Calculated properties

Bi₂AgSc (#129) by r2SCAN+rVV10 → number of electrons in occupied 6p states per Bi atom 3.6, normalized first moment of the occupied Bi 6p projected density of states about EF -3.09 eV